Simulation summary

| Crystal | System | Theory | Remark | Result |
|---|---|---|---|---|
| model SiOCH: methylated a-SiO2, 2.8 Si-CH3 nm⁻², 1.4 OH nm⁻² | reaction [C7H17NO2Si]H* + Ru(EtCp)2 → [C7H17NO2Si]Ru(EtCp)* + EtCpH (Ru(EtCp)2 = bis(ethylcyclopentadienyl)ruthenium) at a full inhibitor layer of (3-aminopropyl)triethoxysilane (bound by APTES + H* → SiC7H18NO2* + C2H6O; 0.7 per nm²), A = 1.45 nm², P = 10 Pa | transition-state theory on HSE06-D3(BJ)//r2SCAN+rVV10 | not checked against measurements; one patch of a glass that a learned potential made; the separated products may be too high; the slab may have a lower form; with estimated vibrations | Arrhenius activation energy of desorption of the gaseous product (250 °C) 0.74 eV; log10 of the rate constant of desorption of the gaseous product in s⁻¹ (250 °C) 12.1 |
| non-crystalline HfO2 with 6.7 surface OH groups per square nanometer | reaction [C6H6N]* + LaCp3 → C5H5* + [C6H6N]La(C5H5)2 (LaCp3 = tris(cyclopentadienyl)lanthanum) at a full inhibitor layer of aniline (bound by aniline + OH* → C6H6N* + H2O; 4.2 per nm²), A = 1.19 nm², P = 10 Pa | transition-state theory on HSE06-D3(BJ)//r2SCAN+rVV10 | not checked against measurements; one patch of a glass that a learned potential made; with estimated vibrations | Arrhenius activation energy of desorption of the gaseous product (250 °C) 1.60 eV; log10 of the rate constant of desorption of the gaseous product in s⁻¹ (250 °C) 4.2 |
| amorphous WO3 with 4.1 OH per nm² (a model of tungsten's native oxide), carrying the product of O-H* + Ru(dmbd)(CO)3 → O-Ru(CO)3(dmbd·H)* | reaction Ru(CO)3(dmbd·H)* + H2 → Ru(CO)2(dmbd·H)(H2)* + CO, 1.46 nm² cell, gas at 10 Pa | transition-state theory on rev-vdW-DF2//r2SCAN+rVV10 | not checked against measurements; one patch of a glass that a learned potential made; with estimated vibrations | Arrhenius activation energy of desorption of the gaseous product (250 °C) 0.14 eV; log10 of the rate constant of desorption of the gaseous product in s⁻¹ (250 °C) 11.9 |
| wurtzite CoO(0001) with 5.7 bridging OH per nm² (a model of native cobalt oxide) | reaction O-H* + SiMe2(NMe2)2 → O-SiMe2(NMe2)* + HNMe2 (SiMe2(NMe2)2 = bis(dimethylamino)dimethylsilane), A = 1.40 nm², P = 10 Pa | transition-state theory on optB88-vdW//r2SCAN+rVV10 | not checked against measurements; this method nearly closes the oxide's gap; with estimated vibrations | Arrhenius activation energy of desorption of the gaseous product (250 °C) 0.40 eV; log10 of the rate constant of desorption of the gaseous product in s⁻¹ (250 °C) 12.5 |
| amorphous Si3N4 with surface densities of 4.3 NH2 and 4.3 NH per nm² | reaction N-H* + HfCl4 → N-HfCl3* + HCl at a full inhibitor layer of (3-aminopropyl)triethoxysilane (bound by APTES → SiC9H22NO3* + H*; 1.7 per nm²), less one molecule per cell,, A = 1.16 nm², P = 10 Pa | transition-state theory on HSE06-D3(BJ)//r2SCAN+rVV10 | not checked against measurements; its edge-sharing tetrahedra may be unusually reactive; one patch of a glass that a learned potential made; the separated products may be too high; the slab has a lower form; with estimated vibrations | Arrhenius activation energy of desorption of the gaseous product (250 °C) 0.68 eV; log10 of the rate constant of desorption of the gaseous product in s⁻¹ (250 °C) 9.2 |
| TiN(111), with a full layer of O in the places of the next N, and H on one O in three, carrying the product of O-H* + Mo(MeCp)(CO)2(NO) → O-Mo(CO)2(NO)* + MeCpH | reaction Mo(CO)2(NO)* + H2 → Mo(CO)(NO)(H2)* + CO, A = 0.93 nm², P = 10 Pa | transition-state theory on rev-vdW-DF2//r2SCAN+rVV10 | not checked against measurements | Arrhenius activation energy of desorption of the gaseous product (250 °C) 0.11 eV; log10 of the rate constant of desorption of the gaseous product in s⁻¹ (250 °C) 12.8 |
| Mo native oxide, modeled as a-MoO3 with 4.1 OH/nm² | reaction [C2H5O]* + HfCl4 → Cl* + [C2H5O]HfCl3 at a full inhibitor layer of ethanol (bound by EtOH + OH* → C2H5O* + H2O; 3.4 per nm²), A = 1.46 nm², P = 10 Pa | transition-state theory on optB88-vdW//r2SCAN+rVV10 | not checked against measurements; one patch of a glass that a learned potential made; with estimated vibrations | Arrhenius activation energy of desorption of the gaseous product (250 °C) 1.13 eV; log10 of the rate constant of desorption of the gaseous product in s⁻¹ (250 °C) 8.7 |
| bare Ru(0001) | reaction [C2H3O2]* + Ru(acac)2(CO)2 → [C2H3O2]Ru(acac)2(CO)* + CO (Ru(acac)2(CO)2 = bis(acetylacetonato)dicarbonylruthenium) at a full inhibitor layer of acetic acid (bound by AcOH → C2H3O2* + ½ H2; 7.6 per nm²), 1.57 nm² cell, gas at 10 Pa | transition-state theory on optB88-vdW//r2SCAN+rVV10 | not checked against measurements; with estimated vibrations | Arrhenius activation energy of desorption of the gaseous product (250 °C) 0.43 eV; log10 of the rate constant of desorption of the gaseous product in s⁻¹ (250 °C) 11.3 |
| bare Cu(111) | reaction [C6H6N]* + Si(NCO)4 → NCO* + [C6H6N]Si(NCO)3 at a full inhibitor layer of aniline (bound by aniline → C6H6N* + ½ H2; 5.4 per nm²), 1.48 nm² cell, gas at 10 Pa | transition-state theory on r2SCAN+rVV10 | not checked against measurements; a surface atom is drawn up, over an unknown barrier; the separated products may be too high; with estimated vibrations | Arrhenius activation energy of desorption of the gaseous product (250 °C) 0.88 eV; log10 of the prefactor of desorption of the gaseous product in s⁻¹ (250 °C) 19.3; log10 of the rate constant of desorption of the gaseous product in s⁻¹ (250 °C) 10.9 |